Relaxed structures from a DFT study of S on N's site next to Si on Al's site in AlN (P63mc)

They can include metastable forms, forms that only their symmetry keeps from distorting, and reference structures, such as a clean host or a free molecule. Many lattices were held, and may come from another functional. Learned potentials proposed many of the starting structures, and made any amorphous part.

A supercell with the defect (79 Al, 79 N, 1 S and 1 Si atoms), relaxed in r2SCAN:
160
Lattice="-12.4285 0 0 6.2142 -5.3817 9.9579 -1.5536 13.4542 0" pbc="T T T"
Al -9.322 1.794 0.002
Al -3.107 1.796 0.005
Al -10.864 4.479 0.022
Al -7.763 4.481 0.004
Al -4.664 4.486 0.005
Al -1.541 4.484 0.003
Al -12.418 7.169 0.006
Al -9.321 7.176 0.012
Al -6.217 7.182 0.018
Al -3.103 7.18 0.002
Al -7.77 9.87 0.008
Al -4.668 9.871 0.005
Al -6.226 12.556 0.005
N -10.852 -0.884 1.804
N -1.587 -0.883 1.846
N -7.78 -0.896 1.882
N -4.679 -0.894 1.903
N -9.323 1.782 1.888
N -6.193 1.811 1.858
N -3.108 1.797 1.897
N -0.009 1.786 1.883
N -10.864 4.469 1.917
N -7.768 4.477 1.905
N -4.662 4.49 1.899
N -1.548 4.478 1.903
N -9.322 7.172 1.908
N -6.22 7.182 1.913
N -3.107 7.174 1.903
N 0.008 7.162 1.903
N -1.551 9.836 1.851
N -10.881 9.853 1.879
N -7.777 9.875 1.909
N -4.666 9.871 1.908
Al -1.55 11.666 2.182
Al -10.89 11.653 2.45
Al -10.884 0.885 2.456
Al -7.741 0.911 2.455
Al -4.664 0.905 2.485
Al -1.561 0.902 2.482
Al -9.313 3.559 2.52
Al -6.211 3.588 2.491
Al -3.108 3.592 2.484
Al 0.004 3.575 2.49
Al -10.867 6.262 2.497
Al -7.771 6.271 2.496
Al -4.665 6.281 2.487
Al -1.552 6.271 2.484
Al -9.328 8.968 2.492
Al -6.226 8.978 2.499
Al -3.111 8.967 2.477
Al 0.003 8.954 2.479
Al -7.797 11.675 2.514
Al -4.679 11.668 2.483
N -9.357 -1.851 4.329
N 1.497 0.897 4.337
N -7.641 0.968 4.306
N -6.278 -1.763 4.409
N -3.165 -1.787 4.386
S 0.129 -1.713 4.414
N -4.641 0.907 4.387
N -1.6 0.938 4.386
N -9.305 3.528 4.417
N -6.198 3.612 4.39
N -3.112 3.61 4.384
N 0 3.571 4.392
N 1.569 6.239 4.395
N -7.773 6.27 4.396
N -4.675 6.284 4.386
N -1.556 6.264 4.387
N -3.13 8.937 4.383
N 0.007 8.895 4.383
N -9.337 8.963 4.393
N -6.233 8.982 4.398
Al -4.727 -0.886 4.98
Al -7.857 -0.772 5.038
Al -9.249 1.661 5.037
Al -6.173 1.825 4.972
Al -3.129 1.835 4.984
Al -0.018 1.779 4.979
Al 1.576 4.436 4.981
Al -7.773 4.466 4.982
Al -4.662 4.5 4.976
Al -1.548 4.474 4.977
Al -3.122 7.143 4.971
Al 0.019 7.115 4.976
Al -9.323 7.167 4.979
Al -6.228 7.181 4.975
Al 1.53 9.85 4.97
Al -7.797 9.896 4.977
Al -4.673 9.87 4.977
Al -1.762 -0.779 5.059
Al -1.552 9.638 5.054
Si 2.183 -0.536 5.203
N -6.213 -3.585 6.875
N -3.101 -3.583 6.874
N -0.002 -3.624 6.91
N 3.1 -3.575 6.872
N -4.651 -0.895 6.881
N -1.584 -0.879 6.913
N 1.574 -0.883 6.883
N -6.204 1.794 6.878
N -3.105 1.8 6.885
N 0.007 1.785 6.885
N -7.759 4.496 6.889
N -4.654 4.483 6.872
N -1.55 4.48 6.877
N 1.551 4.483 6.881
N -9.326 7.177 6.884
N -6.213 7.177 6.879
N -3.105 7.17 6.868
N 0 7.169 6.873
N -7.715 -0.904 6.957
N 3.128 1.84 6.955
Al -0.007 -1.795 7.432
Al -6.216 8.977 7.447
Al -6.188 -1.8 7.49
Al -3.121 -1.798 7.493
Al 3.149 -1.789 7.502
Al -7.76 0.9 7.495
Al -4.658 0.896 7.476
Al -1.553 0.916 7.499
Al 1.577 0.933 7.507
Al -6.208 3.584 7.458
Al -3.104 3.591 7.473
Al 0.003 3.586 7.472
Al 3.11 3.613 7.48
Al -7.768 6.284 7.463
Al -4.656 6.272 7.451
Al -1.553 6.273 7.466
Al 1.547 6.271 7.461
Al -3.123 8.954 7.485
Al 0.017 8.956 7.483
Al 3.106 8.98 7.451
N -4.658 -4.471 9.339
N 4.656 -4.471 9.347
N 0.004 -1.785 9.336
N -4.649 6.269 9.34
N -1.556 -4.487 9.369
N 1.562 -4.49 9.368
N -6.196 -1.797 9.389
N -3.103 -1.796 9.379
N 3.107 -1.791 9.386
N -4.652 0.89 9.377
N -1.551 0.901 9.388
N 1.55 0.902 9.391
N 4.669 0.901 9.393
N -6.205 3.577 9.353
N -3.102 3.585 9.369
N -0.004 3.589 9.375
N 3.096 3.598 9.379
N -7.773 6.281 9.379
N -1.556 6.277 9.361
N 1.536 6.277 9.357
Al -6.213 -3.589 9.948
Al 0.008 -3.579 9.933
Al -4.658 4.478 9.944
Al 4.665 4.458 9.915
Al -6.187 7.191 9.887
Al 3.075 7.193 9.907
Al -3.106 7.172 9.953
